- amorphous SiO2 with 4.1 OH/nm², reaction O-H* + Ru(dmpd)2 → O-Ru(dmpd)* + Hdmpd (Ru(dmpd)2 = bis(2,4-dimethylpentadienyl)ruthenium) at a full inhibitor layer of bis(dimethylamino)dimethylsilane (bound by SiMe2(NMe2)2 + H* → SiC4H12N* + C2H7N; 2.1 per nm²), less one molecule per cell,, 1.45 nm² cell: r²SCAN+rVV10 (remark: one patch of a glass that a learned potential made; the reference layer relaxed to a lower form; the slab has a lower form) H–C distance of the forming or breaking bond in the activated complex 1.50 Å, Ru–O distance of the forming or breaking bond in the activated complex 2.25 Å, O–H distance of the forming or breaking bond in the activated complex 1.15 Å, smallest of 5 reacting Ru–C interatomic distances at the saddle point 2.15 Å, maximum reacting Ru-C separation at the transition state among 5 3.43 Å
- amorphous InGaZnO4, O atom (bonded to 2 In, 1 Ga and 1 Zn; 2.54 Å from the defect) at an O vacancy (charge +2; the missing O was bonded to 2 In, 1 Ga and 1 Zn; nearest metals Ga at 2.2 Å, Zn at 2.4 Å, In at 2.4 Å, In at 3.0 Å and Zn at 3.4 Å): r²SCAN (remark: not checked against measurements; a learned potential made the glass; without the cell's charged background, about 0.2 eV higher per unit of positive charge; with the core hole its sign may differ) initial-state contribution to the O 1s binding energy shift from the average over O atoms in the defect-free film 0.60 eV, initial-state contribution to the O 1s binding energy shift, referenced to the same atom with no defect present 0.22 eV
- 2×1-reconstructed (001) face of Si0.5Ge0.5 otherwise covered with hydrogen, band of the umbrella of SiH3 bonded to Si (2 modes per cell) at the reacting site after the step Si2H6(g) → SiH3* + SiH3* (at the two atoms of one dimer (bare Si and bare Si)), 2.5 nm² cell: PBEsol (remark: not checked against measurements; the product may have lower forms; rough, from few k-points) sum of the two in-plane components of the infrared intensity per cell 270 km/mol
- F on O's site in amorphous In-Zn oxide (In:Zn = 1:5), at an O site originally bonded to Zn at 1.93 Å, Zn at 1.99 Å, Zn at 2.04 Å, Zn at 2.07 Å, Fermi level at the conduction band minimum, against ½F2 and ½O2: r²SCAN (remark: a learned potential made the glass; not checked against measurements; one site in one model; in a larger cell the conduction band may take its electrons) E_f (q = -1) 1.01 eV
- Fe diffusion along the Σ5(310)[001] STGB in fcc Cu: RPBE (remark: the same calculation in r2SCAN missed its lab check) E_m of the substitutional Fe–Cu vacancy pair along [001] 0.59 eV, E_m of the substitutional Fe–Cu vacancy pair along [1-30] 0.77 eV, Fe interstitial/interstitialcy migration energy, [001] direction 0.47 eV, Fe interstitial/interstitialcy migration energy, [1-30] direction 0.75 eV
- aqueous cleavage of the Ge-Ge bond of GeH3-GeH3 (a cluster model of germanium) by water, 3 further explicit waters, in pure water, direct path with no adduct: PBE0-D3(BJ)/SMD//B3LYP-D4 (remark: this method missed its lab check; the change with temperature is unreliable; rough, as its top isn't a saddle; ωB97M-V's barriers for Ge and SiGe are far above those from measured etch rates) log10 of the per-bond transition state theory rate in s⁻¹ at 80 °C in pure H2O -13.1, log10 of the per-bond transition state theory rate in s⁻¹ at 160 °C in pure H2O -9.5
- cubic GaSb, B_Ga, neutral: HSE06 separation between the boron atom and each of its 4 nearest antimony atoms 2.36 Å, spring constant along the B–Sb axis for each of the 4 nearest Sb atoms 4.4 eV/Å²
- BCl3 adsorbed on amorphous HfO2 with 6.7 F per nm², coverage 0.84 per nm², intact: RPBE-D3//r²SCAN+rVV10 (remark: not checked against measurements; one small patch, and a learned potential made the glass; the surface is metastable, as it has a lower form) adsorption energy (negative if bound) -0.97 eV
- clean ruthenium (0001) surface, tetrakis(dimethylamido)hafnium adsorbed on a full inhibitor layer of CF3COOH (bound by CF3COOH → C2O2F3* + ½ H2; 6.3 per nm²), 1.57 nm² cell, gas at 10 Pa: transition-state theory on r²SCAN+rVV10 (remark: not checked against measurements; the adsorbed precursor is ionized, so this holds only at about one per cell; with estimated vibrations) log10(equilibrium coverage) of the molecularly adsorbed species at 250 °C, as a fraction of sites and with reactions neglected -6.9
- the gas-phase dissociation Zr(OMe)4(NH3)⁺ → Zr(OMe)4 + NH3⁺: ωB97M-V//ωB97X-D3(BJ) (remark: not checked against measurements) energy of dissociation at 0 K 2.55 eV
- Si vacancy near the Si4O5N2/Si(001) interface, 8.9 Å into the Si from interface 2, at a site bonded to 4 Si: HSE06 (remark: one site in one model; one charge is only metastable; a nearby site is lower; a lower state of another sort isn't counted; this method missed its lab check) energy level above the valence band of silicon for a vertical change of charge state from +2 to +1 0.01 eV, energy gained by relaxing the defect in charge state +1 from the geometry of charge state +2 0.08 eV, energy level above the valence band of silicon for a vertical change of charge state from +1 to +2 -0.18 eV, energy gained by relaxing the defect in charge state +2 from the geometry of charge state +1 0.12 eV, mass-weighted distortion ΔQ (+2/+1) 2.3 amu^½ Å
- amorphous In-Zn oxide (In:Zn = 1:2), O atom (neighbours Zn at 1.95 Å (which has 4 O), Zn at 2.03 Å (5 O), In at 2.11 Å (4 O), In at 2.23 Å (6 O); 3.04 Å from the defect) at an O vacancy (charge +1; the missing O was bonded to 2 In and 2 Zn; nearest metals In at 2.0 Å, Zn at 2.3 Å, Zn at 2.5 Å, In at 2.7 Å and Zn at 3.2 Å): r²SCAN (remark: a learned potential made the glass; it may ionize in a larger cell; this form is never the stable one in HSE06) integrated s spin density within the atom's PAW sphere 0.006 electrons, p-orbital spin population in the atom's PAW sphere 0.055 electrons